DFT results

With RPBE-D3//r²SCAN+rVV10, we obtain for Zr(NEtMe)4 adsorbed on Si(110), with one H on each top Si atom (coverage 0.60 per nm², intact) (remark: not checked against measurements) an adsorption energy (negative if bound) of -0.66 eV.

With scalar-relativistic PBE0, we obtain for an isolated neutral As–Os atom pair (lowest electronic state found, relative to the separate atoms) (remark: not checked against measurements) an interaction energy (0.35 Å apart) of 8604.8 eV, an interaction energy (0.4 Å apart) of 5871.6 eV, an interaction energy (0.45 Å apart) of 4139.0 eV, an interaction energy (0.5 Å apart) of 2968.9 eV, an interaction energy (0.6 Å apart) of 1550.6 eV and an interaction energy (0.7 Å apart) of 857.7 eV.

Calculations on an unsupported (111) film with a thickness of 4.98 nm, made of platinum [Fm-3m, No. 225] (22 atomic layers) with r²SCAN on rescaled PBEsol geometries yield a density of states at the Fermi level of 1.98 states/(eV atom).

Calculations on the reaction [C2H5O]* + HfCl4 → Cl* + [C2H5O]HfCl3 at a full inhibitor layer of ethanol (bound by EtOH + OH* → C2H5O* + H2O; 5.9 per nm²) on amorphous HfO2 with 6.7 OH per 100 Å² of surface (1.19 nm² cell, gas at 10 Pa) with transition-state theory on ωB97M-V//r²SCAN+rVV10 (remark: not checked against measurements; in the adsorbed product the ligand only bridges to the surface; one patch of a glass that a learned potential made; with estimated vibrations) yield a Arrhenius activation energy of desorption of the gaseous product (250 °C) of 1.19 eV and a log10 of the rate constant of desorption of the gaseous product in s⁻¹ (250 °C) of 8.5.

With r²SCAN-D4/SMD//B3LYP-D4 with 12 explicit outer waters, we obtain for C7H6N2 binding to [Ni(H2O)6]²⁺ in water (giving [Ni(C7H6N2)(H2O)5]²⁺ + H2O) (ligand, in any protonation state: benzimidazole) (remark: the same calculation in ωB97M-V/SMD missed its lab check; the method's mean absolute error on like measurements is 1.9 log units) a log10 of the binding constant at 25 °C of 4.4.

With r²SCAN+rVV10, we obtain for antipolar orthorhombic HfO2 (Pbca) with 9.38% N substitution on the anion sublattice and 4.69% compensating vacancies on the O sublattice (stress-free, Hf32O55N6 cell) a volume per cation site of 32.92 Å³.

With r²SCAN+rVV10//rev-vdW-DF2, we obtain for CO(ads) on RuSi(110) (CsCl structure type), mixed Ru–Si termination (0.97 nm² cell) (remark: not checked against measurements) a mean adsorption energy per adsorbate (negative if bound) (1.0 per nm²) of -1.87 eV, a mean adsorption energy per adsorbate (negative if bound) (4.1 per nm²) of -1.80 eV, a mean adsorption energy per adsorbate (negative if bound) (6.2 per nm²) of -1.73 eV, a mean adsorption energy per adsorbate (negative if bound) (8.2 per nm²) of -1.67 eV, a mean adsorption energy per adsorbate (negative if bound) (9.3 per nm²) of -1.49 eV and a mean adsorption energy per adsorbate (negative if bound) (10.3 per nm²) of -1.34 eV.

With optB88-vdW//rev-vdW-DF2, we obtain for Al(CH3)Cl2 adsorbed on the Al-terminated RuAl(100) surface (remark: the same calculation in rev-vdW-DF2 missed its lab check on binding energies) a harmonic free energy of adsorption at 10 Pa (200 °C) of -0.87 eV, a harmonic free energy of adsorption at 10 Pa (300 °C) of -0.60 eV and a harmonic free energy of adsorption at 10 Pa (400 °C) of -0.33 eV.

Calculations on a hydrogen–carbon defect pair (H_i–C_N) in wurtzite aluminum nitride [P6_3mc, No. 186] (charge +1, spin 1/2, about Cs symmetry, nucleus: Al with 3 N at 1.84 to 1.85 Å and 1 C at 2.22 Å, 2.22 Å from the atom with the most spin) with hybrid DFT (HSE06) (remark: the isotropic part lacks core polarization) yield a principal ²⁷Al hyperfine value (smallest in size) of -10.4 MHz, a principal ²⁷Al hyperfine value (middle in size) of -42.9 MHz and a principal ²⁷Al hyperfine value (largest in size) of -42.9 MHz.

With DFT (r2SCAN), we obtain for Ti on Al's site in InAl7N8 [Cm] (an ordered alloy, on the 4b site with 4 N neighbours at a mean 1.90 Å) a distance from the Ti atom to its nearest neighbour, N (charge +1) of 1.92 Å, a displacement of the Ti atom from the lattice site (charge +1) of 0.04 Å, a distance from the Ti atom to its nearest neighbour, N (charge 0) of 1.99 Å and a displacement of the Ti atom from the lattice site (charge 0) of 0.09 Å.

Calculations on a zinc-on-titanium substitution (Zn_Ti) in cubic titanium carbide with DFT (PBEsol) (remark: not checked against measurements) yield an isotropic principal value of the elastic dipole (positive if it expands the crystal) of 2.9 eV.

Calculations on a shorted capacitor of tetragonal (P4mm) BaTiO3 (001) between SrO-ended SrRuO3(001) electrodes (17 cation planes thick, ending in TiO2, at -2.2% biaxial strain, cubic perovskite SrRuO3 strained to fit the film, abrupt single-domain model, planes counted from the interface that the polarization points away from) with r²SCAN+rVV10 (remark: not checked against measurements) yield a density of states at the Fermi level in cation plane 1 of 0.0091 per eV per cation, a density of states at the Fermi level in cation plane 2 of 0.00084 per eV per cation, a density of states at the Fermi level in cation plane 3 of 6.8e-05 per eV per cation, a density of states at the Fermi level in cation plane 4 of 4.8e-06 per eV per cation, a density of states at the Fermi level in cation plane 5 of 1.5e-06 per eV per cation and a density of states at the Fermi level in cation plane 6 of 6.8e-08 per eV per cation.

With LAK on r²SCAN geometries, we obtain for a Zn atom (neighbours O at 1.90, 1.90 and 1.94 Å; nearest metal Zn at 2.97 Å; 2.58 Å from the defect) at an O vacancy (charge +2; the missing O was bonded to 2 Ga and 1 Zn; nearest metals Zn at 2.6 Å, Ga at 2.9 Å, Ga at 3.0 Å, Ga at 3.1 Å and Ga at 3.2 Å) in amorphous Ga-Zn-O with Ga:Zn = 2:1 (remark: such values missed their lab check; a learned potential made the glass) a quadrupole coupling C_Q of ⁶⁷Zn of 47.7 MHz and a field-gradient asymmetry η of 0.09.

Calculations on Ru(dmpd) adsorbed on Ru(10-15) (dmpd: 2,4-dimethylpentadienyl) with rev-vdW-DF2 yield a shortest bond from adsorbate Ru to surface Ru of 2.46 Å, a shortest bond from adsorbate C to surface Ru of 2.14 Å, a Ru-C bond length within the adsorbate of 2.10 Å and a longest C-C bond length within the adsorbate of 1.52 Å.

Calculations on the third transition state in the aqueous cleavage of the Si-N bond of Si(SiH3)(NH2)2-NHSiH3 (a cluster model of silicon-rich nitride) by HF2⁻ (3 further explicit waters, etchant at 1 mol/L, associative path; at this point: H transfer) with B3LYP-D4/C-PCM yield a Si-N distance (bond to the leaving group) of 1.936 Å and a magnitude of the imaginary frequency of 899 cm-1.

Calculations on a vacancy–tungsten defect pair (Va_Zn–W_In) in IGZO [P2/m, No. 10] (Ga and Zn ordered in rows, charge +1, on the In site with 6 O at 2.17 to 2.23 Å, atom: O with 2 Ga at 1.83 to 1.84 Å and 1 Zn at 2.15 Å, 2.1 Å from the defect) with DFT (r2SCAN) yield a Bader charge of O (ground state) of -1.27 e and a change in the Bader charge of O (from the perfect crystal) of 0.03 e.